Q: What does ωB97M-V without VV10//ωB97X-D3(BJ) give for gaseous Se(OMe) (name: methoxoselenium)?
A: The total dipole moment is 1.54 D.

Task: estimate the PBE0-D3(BJ) result for gaseous AlMe2Br.
Answer: total dipole moment 2.14 D, highest occupied molecular orbital (HOMO) energy -7.76 eV, calculated energy difference between the LUMO and the HOMO 6.97 eV, ZPVE 189.0 kJ mol⁻¹, S⦵(298 K) 362 J/(mol K) and harmonic frequency of the strongest IR band 746 cm⁻¹

Task: estimate the ωB97M-V without VV10//ωB97X-D3(BJ) result for gaseous SiCl2(NMe3) (name: dichloro(trimethylamine)silicon).
Answer: total dipole moment 6.07 D

Task: estimate the ωB97M-V without VV10//ωB97X-D3(BJ) result for gaseous SeO2Br2 (name: dibromodioxoselenium).
Answer: total dipole moment 2.82 D

Task: estimate the PBE0-D3(BJ) result for gaseous TiCl3(NMe2).
Answer: total dipole moment 4.05 D, highest occupied molecular orbital (HOMO) energy -7.63 eV, calculated energy difference between the LUMO and the HOMO 4.79 eV, ZPVE 226.4 kJ mol⁻¹, S⦵(298 K) 433 J/(mol K) and harmonic frequency of the strongest IR band 482 cm⁻¹

Task: estimate the ωB97M-V without VV10//ωB97X-D3(BJ) result for gaseous PF5 (name: phosphorus pentafluoride).
Answer: total dipole moment 0.00 D and isotropic static electronic polarizability 3.94 Å^3

Task: estimate the scalar-relativistic r2SCAN result for an isolated neutral Ir–Pb atom pair (lowest electronic state located, positive if the negative end points away from Pb).
Answer: dipole moment μ at an interatomic distance of 1.6 Å 1.24 D, dipole moment μ at an interatomic distance of 1.8 Å 1.36 D, dipole moment μ at an interatomic distance of 2 Å 0.67 D, dipole moment μ at an interatomic distance of 2.2 Å 1.19 D and dipole moment μ at an interatomic distance of 2.4 Å 1.72 D

Q: What does ωB97M-V without VV10//ωB97X-D3(BJ) give for gaseous HNMe2 (name: dimethylamine)?
A: The total dipole moment is 1.03 D and the isotropic static electronic polarizability is 5.69 Å^3.

Q: What does ωB97M-V without VV10//ωB97X-D3(BJ) give for gaseous VOF2 (name: difluorooxovanadium)?
A: The total dipole moment is 0.40 D.

Q: What does ωB97X-D3(BJ) give for gaseous Mo(SiCl2F)F4?
A: The permanent dipole moment is 0.65 D.

Q: What does ωB97X-D3(BJ) give for gaseous MoO2(SiHCl2)Cl (remark: a species has a lower, rearranged form)?
A: The permanent dipole moment is 0.71 D.

Q: What does PBE0-D3(BJ) give for gaseous W(NEt2)5?
A: The total dipole moment is 0.37 D, the highest occupied molecular orbital (HOMO) energy is -4.10 eV, the calculated energy difference between the LUMO and the HOMO is 3.21 eV, the ZPVE is 1835.3 kJ mol⁻¹, the S⦵(298 K) is 884 J/(mol K) and the harmonic frequency of the strongest IR band is 1042 cm⁻¹.

Q: What does scalar-relativistic r2SCAN give for an isolated pair of neutral Mg and Hf atoms (lowest electronic state found, positive if the Hf end is positive)?
A: The dipole moment μ at an interatomic distance of 1.2 Å is 1.84 D, the dipole moment μ at an interatomic distance of 1.3 Å is 1.86 D, the dipole moment μ at an interatomic distance of 1.4 Å is 1.18 D, the dipole moment μ at an interatomic distance of 1.5 Å is 1.47 D, the dipole moment μ at an interatomic distance of 1.6 Å is 1.41 D and the dipole moment μ at an interatomic distance of 1.8 Å is 1.38 D.

Task: estimate the ωB97M-V without VV10//ωB97X-D3(BJ) result for gaseous CH2FCHF (name: 1,2-difluoroethyl radical).
Answer: total dipole moment 2.00 D

Task: estimate the ωB97M-V without VV10//ωB97X-D3(BJ) result for gaseous HfPh(OMe)3 (name: trimethoxo(phenyl)hafnium).
Answer: total dipole moment 2.08 D

Q: What does PBE0-D3(BJ) give for gaseous ReCp(CO)2(SMe2)?
A: The total dipole moment is 4.28 D, the highest occupied molecular orbital (HOMO) energy is -5.64 eV, the calculated energy difference between the LUMO and the HOMO is 5.26 eV, the ZPVE is 473.2 kJ mol⁻¹, the S⦵(298 K) is 507 J/(mol K) and the harmonic frequency of the strongest IR band is 1980 cm⁻¹.

Q: What does ωB97M-V without VV10//ωB97X-D3(BJ) give for gaseous GeCl(OH)2 (name: chlorodihydroxogermanium)?
A: The total dipole moment is 1.76 D.

Task: estimate the PBE0-D3(BJ) result for gaseous P(NEtMe)3.
Answer: total dipole moment 1.12 D, highest occupied molecular orbital (HOMO) energy -5.63 eV, calculated energy difference between the LUMO and the HOMO 5.41 eV, ZPVE 879.4 kJ mol⁻¹, S⦵(298 K) 563 J/(mol K) and harmonic frequency of the strongest IR band 1022 cm⁻¹

Task: estimate the PBE0-D3(BJ) result for gaseous BiMe2(OMe).
Answer: total dipole moment 2.05 D, highest occupied molecular orbital (HOMO) energy -7.05 eV, calculated energy difference between the LUMO and the HOMO 6.38 eV, ZPVE 295.4 kJ mol⁻¹, S⦵(298 K) 403 J/(mol K) and harmonic frequency of the strongest IR band 1113 cm⁻¹

Task: estimate the PBE0-D3(BJ) result for gaseous Be(OH)2.
Answer: total dipole moment 1.63 D, highest occupied molecular orbital (HOMO) energy -9.04 eV, calculated energy difference between the LUMO and the HOMO 8.43 eV, ZPVE 73.3 kJ mol⁻¹, S⦵(298 K) 266 J/(mol K) and harmonic frequency of the strongest IR band 550 cm⁻¹

Q: What does PBE0-D3(BJ) give for gaseous SiH3(SiCl3)?
A: The total dipole moment is 1.59 D, the highest occupied molecular orbital (HOMO) energy is -8.59 eV, the calculated energy difference between the LUMO and the HOMO is 7.97 eV, the ZPVE is 80.2 kJ mol⁻¹, the S⦵(298 K) is 373 J/(mol K) and the harmonic frequency of the strongest IR band is 594 cm⁻¹.

Task: estimate the PBE0-D3(BJ) result for gaseous Ti(vinyl)(NMe2)3.
Answer: total dipole moment 1.54 D, highest occupied molecular orbital (HOMO) energy -6.20 eV, calculated energy difference between the LUMO and the HOMO 5.44 eV, ZPVE 750.9 kJ mol⁻¹, S⦵(298 K) 579 J/(mol K) and harmonic frequency of the strongest IR band 2975 cm⁻¹

Task: estimate the ωB97M-V without VV10//ωB97X-D3(BJ) result for gaseous AlH(nPr) (name: hydrido(propyl)aluminium).
Answer: total dipole moment 0.91 D

Q: What does scalar-relativistic r2SCAN give for an isolated neutral K–Ca atom pair (lowest electronic state located, positive if the negative end points away from Ca)?
A: The dipole moment μ at an interatomic distance of 1.8 Å is -1.98 D, the dipole moment μ at an interatomic distance of 2 Å is -2.33 D, the dipole moment μ at an interatomic distance of 2.2 Å is -3.14 D, the dipole moment μ at an interatomic distance of 2.4 Å is -3.68 D, the dipole moment μ at an interatomic distance of 2.6 Å is -4.02 D and the dipole moment μ at an interatomic distance of 2.8 Å is -4.26 D.